Computed values

With r2SCAN+rVV10, we obtain for a (101̄) slab of uzonite (As₄S₅) an ionization energy of 6.19 eV. With r2SCAN, we obtain for a (001) slab of TaVO₅ (space group P4/n) an ionization energy of 9.07 eV. With r2SCAN, we obtain for a (010) slab of AgCuCdSiS₄ (space group Pc) an ionization energy of 5.52 eV. Calculations on a (001) slab of Ni₂O(PO₄) (space group I4₁/amd) with r2SCAN yield an ionization energy of 6.28 eV. With r2SCAN, we obtain for a (001) slab of CsNaTe (space group P4/nmm) an ionization energy of 3.01 eV. Calculations on a (101̄4) slab of NaCeSe₂ (space group R3̄m) with r2SCAN yield an ionization energy of 3.78 eV. With r2SCAN, we obtain for the (31-1) surface of Mn2V3O8 (space group C2/m) an ionization energy of 4.85 eV. Calculations on the (011) surface of Sm2Te3 (space group Immm) with r2SCAN+rVV10 (remark: 4f levels left out) yield an ionization energy of 5.58 eV. With r2SCAN, we obtain for a (011̄2) slab of YAuO₂ (space group R3̄m) an ionization energy of 5.31 eV. Calculations on a (0001) slab of Li₂BaMg(PO₄)₂ (space group P3̄) with r2SCAN yield an ionization energy of 5.36 eV. Calculations on a (120) slab of Fe₉O₁₀ (space group P1̄) with r2SCAN+U+rVV10 yield an ionization energy of 4.21 eV. Calculations on a (102̄) slab of Y₂OS₂ (space group P2₁/c) with r2SCAN yield an ionization energy of 5.87 eV. Calculations on a (001) slab of Ge₄SeS₃ (space group P1̄) with r2SCAN+rVV10 yield an ionization energy of 5.06 eV. Calculations on the (110) surface of Zr3O3N2 (space group Cmcm) with r2SCAN yield an ionization energy of 5.55 eV. With r2SCAN, we obtain for a (001) slab of K₂CuTaSe₄ (space group Fddd) an ionization energy of 4.69 eV. Calculations on a (100) slab of xenotime-type ScAsO₄ with r2SCAN yield an ionization energy of 8.03 eV. With r2SCAN, we obtain for a (301̄) slab of Mg₂Ge₂As₃P (space group C2) an ionization energy of 5.31 eV. Calculations on the (0001) surface of SrZn2Sb2 (space group P-3m1) with r2SCAN yield an ionization energy of 4.67 eV. With r2SCAN+rVV10, we obtain for the (001) surface of Ba3Sn2O7 (space group I4/mmm) an ionization energy of 3.95 eV. With r2SCAN+U, we obtain for a (0001) slab of MgNi₄O₈ (space group R3̄m) an ionization energy of 3.96 eV. Calculations on the (0001) surface of Ba3SrTa2O9 (space group P63/mmc) with r2SCAN yield an ionization energy of 3.16 eV. Calculations on the (10-1) surface of Ba2SiS4 (space group P21/m) with r2SCAN+rVV10 yield an ionization energy of 4.47 eV. With r2SCAN, we obtain for a (010) slab of LaGd₃Ta₁₂O₃₆ (space group Cm) an ionization energy of 6.75 eV. With r2SCAN+U+rVV10, we obtain for a (021) slab of CoPt₃O₆ (space group Cmmm) an ionization energy of 6.03 eV. Calculations on a (213) slab of SrCrO₄ (space group I4₁/a) (without spin polarization) with r2SCAN yield an ionization energy of 7.47 eV. Calculations on a (100) slab of MgAl₂O₄ (space group P2₁/c) with r2SCAN yield an ionization energy of 5.67 eV. With r2SCAN+rVV10, we obtain for the (101) surface of BaZn2Sb2 (space group Pnma) an ionization energy of 3.42 eV. Calculations on the (010) surface of PtGeSe (space group Pca21) with r2SCAN+rVV10 yield an ionization energy of 5.64 eV. With r2SCAN+rVV10, we obtain for a (101̄1) slab of alpha-quartz BeF₂ an ionization energy of 9.37 eV. With r2SCAN+rVV10, we obtain for a (010) slab of LiZnI₃ (space group Cmc2₁) an ionization energy of 6.55 eV. With r2SCAN+rVV10, we obtain for a (102) slab of Mg₂CdZnSe₄ (space group I4̄2m) an ionization energy of 6.23 eV. Calculations on a (101̄) slab of BaS₂ (space group C2/c) with r2SCAN+rVV10 yield an ionization energy of 5.02 eV.